DFT results

the gas-phase reaction O3 → O2 + O was studied in a collision-limit estimate on PBE0-D3(BJ) with Lindemann falloff (remark: not checked against measurements), where its log10 of an upper bound on the rate constant in s⁻¹ at 300 °C, in 100 Pa of N2 equals 1.8.
the gas-phase reaction Al(EtCp)Cl2 → Al(CH3)Cl2 + cyclo[C(CH2)CHCHCHCH] was studied in transition-state theory on CCSD(T)//PBE0-D3(BJ) with Lindemann falloff (remark: the same calculation in ωB97M-V missed its lab check on main-group rates; a bond opens before this saddle, over an unknown barrier), where its log10 of an upper bound on the rate constant in s⁻¹ at 300 °C, in 100 Pa of N2 equals -6.2.
the gas-phase reaction Al(acac)Cl2 → Al(CH3)Cl2 + CH3C(O)CHCO (acac: acetylacetonate) was studied in transition-state theory on PBE0-D3(BJ) with Lindemann falloff (remark: the same calculation in ωB97M-V missed its lab check on main-group rates; the saddle lies below the separated products; a bond opens before this saddle, over an unknown barrier), where its log10 of an upper bound on the rate constant in s⁻¹ at 300 °C, in 100 Pa of N2 equals -12.0.
Within a collision-limit estimate on ωB97M-V//PBE0-D3(BJ) with Lindemann falloff, the gas-phase reaction HCl → Cl + H (remark: not checked against measurements) is found to have a log10 of an upper bound on the rate constant in s⁻¹ at 300 °C, in 100 Pa of N2 of -32.0.
Within a collision-limit estimate on ωB97M-V//PBE0-D3(BJ) with Lindemann falloff, the gas-phase reaction CH2CHI → CH2CH + I (remark: not checked against measurements) is found to have a log10 of an upper bound on the rate constant in s⁻¹ at 300 °C, in 100 Pa of N2 of -9.7.
Within a collision-limit estimate on ωB97M-V//PBE0-D3(BJ) with Lindemann falloff, the gas-phase reaction cyclo[CH2CH2CH2CH2CHCH] → cyclo[CH2CH2CHCH2CHCH] + H (remark: not checked against measurements) is found to have a log10 of an upper bound on the rate constant in s⁻¹ at 300 °C, in 100 Pa of N2 of -19.8.
Within a collision-limit estimate on r²SCAN-D4//PBE0-D3(BJ) with Lindemann falloff, the gas-phase reaction Ir(acac)(CO)2 → Ir(CO)2 + acac (acac: acetylacetonate) (remark: not checked against measurements; spin-orbit coupling is treated only roughly) is found to have a log10 of an upper bound on the rate constant in s⁻¹ at 300 °C, in 100 Pa of N2 of -20.1.
Within a collision-limit estimate on ωB97M(2)//PBE0-D3(BJ) with Lindemann falloff, the gas-phase reaction SiCl3I → SiCl3 + I (remark: not checked against measurements) is found to have a log10 of an upper bound on the rate constant in s⁻¹ at 300 °C, in 100 Pa of N2 of -12.1.
the gas-phase reaction CH3NHCHCH2 → CH2CHNH + CH3 was studied in a collision-limit estimate on ωB97M(2)//PBE0-D3(BJ) with Lindemann falloff (remark: not checked against measurements), where its log10 of an upper bound on the rate constant in s⁻¹ at 300 °C, in 100 Pa of N2 equals -9.5.
Within a collision-limit estimate on CCSD(T)//PBE0-D3(BJ) with Lindemann falloff, the gas-phase reaction Al(CH3CH(CH2)CH3)3 → Al(CH3CH(CH2)CH3)2(CH3CHCH2) + CH3 (remark: not checked against measurements) is found to have a log10 of an upper bound on the rate constant in s⁻¹ at 300 °C, in 100 Pa of N2 of -9.6.
Within a collision-limit estimate on ωB97M(2)//PBE0-D3(BJ) with Lindemann falloff, the gas-phase reaction Ru(acac)3 → Ru(acac)2 + acac (acac: acetylacetonate) (remark: not checked against measurements) is found to have a log10 of an upper bound on the rate constant in s⁻¹ at 300 °C, in 100 Pa of N2 of -9.5.
the gas-phase reaction PtF4 → PtF3 + F was studied in a collision-limit estimate on PBE0-D3(BJ) with Lindemann falloff (remark: not checked against measurements; spin-orbit coupling is treated only roughly), where its log10 of an upper bound on the rate constant in s⁻¹ at 300 °C, in 100 Pa of N2 equals -11.0.
Within transition-state theory on ωB97M-V//PBE0-D3(BJ) with Lindemann falloff, the gas-phase reaction Cu(hfac)2 → Cu(hfac)(CF3) + CF3C(O)CHCO (hfac: hexafluoroacetylacetonate) (remark: this method missed its lab check on main-group rates; a bond opens before this saddle, over an unknown barrier) is found to have a log10 of an upper bound on the rate constant in s⁻¹ at 300 °C, in 100 Pa of N2 of -9.0.
the gas-phase reaction Al(C2H5)2(hfac) → Al(C2H5)(hfac) + C2H5 (hfac: hexafluoroacetylacetonate) was studied in a collision-limit estimate on ωB97M(2)//PBE0-D3(BJ) with Lindemann falloff (remark: not checked against measurements), where its log10 of an upper bound on the rate constant in s⁻¹ at 300 °C, in 100 Pa of N2 equals -2.0.
the gas-phase reaction Ta((CH3)3CN)(N(CH3)2)3 → Ta(N(CH3)2)3 + (CH3)3CN was studied in a collision-limit estimate on ωB97M(2)//PBE0-D3(BJ) with Lindemann falloff (remark: not checked against measurements; a species has a lower, rearranged form; the products need a change of spin), where its log10 of an upper bound on the rate constant in s⁻¹ at 300 °C, in 100 Pa of N2 equals -35.1.
the gas-phase reaction OCHNCO → HCO + NCO was studied in a collision-limit estimate on ωB97M-V//PBE0-D3(BJ) with Lindemann falloff (remark: not checked against measurements), where its log10 of an upper bound on the rate constant in s⁻¹ at 300 °C, in 100 Pa of N2 equals -19.2.
the gas-phase reaction Ru(C6H6)(tmm) → Ru(C6H6) + tmm (tmm: trimethylenemethane) was studied in a collision-limit estimate on ωB97M(2)//PBE0-D3(BJ) with Lindemann falloff (remark: not checked against measurements; far from the other functionals; a species has a lower, rearranged form), where its log10 of an upper bound on the rate constant in s⁻¹ at 300 °C, in 100 Pa of N2 equals -29.1.
Within a collision-limit estimate on r²SCAN-D4//PBE0-D3(BJ) with Lindemann falloff, the gas-phase reaction SiBr2I2 → SiBr2I + I (remark: not checked against measurements) is found to have a log10 of an upper bound on the rate constant in s⁻¹ at 300 °C, in 100 Pa of N2 of -8.5.
Within a collision-limit estimate on ωB97M-V//PBE0-D3(BJ) with Lindemann falloff, the gas-phase reaction CHCCHCHCHO → CHCCHCHCO + H (remark: not checked against measurements) is found to have a log10 of an upper bound on the rate constant in s⁻¹ at 300 °C, in 100 Pa of N2 of -13.9.
Within transition-state theory on r²SCAN-D4//PBE0-D3(BJ) with Lindemann falloff, the gas-phase reaction Cu(acac)2 → Cu(acac)(CH3) + CH3C(O)CHCO (acac: acetylacetonate) (remark: the same calculation in ωB97M-V missed its lab check on main-group rates; the saddle lies below the separated products; a bond opens before this saddle, over an unknown barrier) is found to have a log10 of an upper bound on the rate constant in s⁻¹ at 300 °C, in 100 Pa of N2 of -4.2.
the gas-phase reaction MoOCl2 → MoOCl + Cl was studied in a collision-limit estimate on r²SCAN-D4//PBE0-D3(BJ) with Lindemann falloff (remark: not checked against measurements), where its log10 of an upper bound on the rate constant in s⁻¹ at 300 °C, in 100 Pa of N2 equals -25.8.
Within a collision-limit estimate on PBE0-D3(BJ) with Lindemann falloff, the gas-phase reaction NbH3Cp2 → NbHCp2 + H2 (remark: not checked against measurements; the products need a change of spin) is found to have a log10 of an upper bound on the rate constant in s⁻¹ at 300 °C, in 100 Pa of N2 of 6.5.
Within a collision-limit estimate on ωB97M-V//PBE0-D3(BJ) with Lindemann falloff, the gas-phase reaction CH3C(CH3)O → CH3C(CH2)O + H (remark: not checked against measurements) is found to have a log10 of an upper bound on the rate constant in s⁻¹ at 300 °C, in 100 Pa of N2 of -19.7.
the gas-phase reaction Mo(C6H6)(CO)3 → Mo(CO)3 + C6H6 was studied in a collision-limit estimate on ωB97M-V//PBE0-D3(BJ) with Lindemann falloff (remark: not checked against measurements), where its log10 of an upper bound on the rate constant in s⁻¹ at 300 °C, in 100 Pa of N2 equals -5.0.